Calculated properties

1. α-anhydrous cadmium sulfate (Pmn2<sub>1</sub>): r2SCAN meta-GGA net spin moment 0.0 μB/atom
2. ThB<sub>2</sub>C (R-3m): time-dependent LDA main EELS peak energy (TDDFT) 30.9 eV
3. ScNb<sub>2</sub>AlC<sub>2</sub> (P6<sub>3</sub>/mmc): r2SCAN meta-GGA ρ<sub>calc</sub> 5.58 g cm⁻³, cohesive energy per atom 6.63 eV/atom, total DOS at the Fermi energy 0.26 per eV per atom
4. orthorhombic ZnGeN2 (Pna21): r²SCAN with independent particles and HSE06's gap electronic contribution to the relative permittivity at the independent-particle level 5.01, ν<sub>d</sub> 23.5, spread in the absorption edge across light polarizations 0.09 eV, abs. coeff. (589 nm) 0.00 per μm
5. Cs<sub>2</sub>GeI<sub>2</sub>Cl<sub>2</sub> (Fmm2): r²SCAN+rVV10 ρ<sub>calc</sub> 3.99 g cm⁻³, energy relative to competing phases -14 meV atom⁻¹, cohesive energy per atom 3.10 eV/atom
6. Pd<sub>2</sub>Be (I4/mmm): r2SCAN meta-GGA ρ<sub>calc</sub> 9.92 g cm⁻³, energy relative to competing phases -16 meV atom⁻¹, cohesive energy per atom 4.50 eV/atom, total DOS at the Fermi energy 0.30 per eV per atom
7. Cd<sub>2</sub>Si<sub>2</sub>SbAs<sub>3</sub> (C2): HSE06 hybrid DFT calculated energy gap 1.1 eV
8. Pd4CdAl3 (Im-3m), wavelength: 633, thickness: 10: PBEsol, from the optical spectrum free-carrier plasma energy 7.41 eV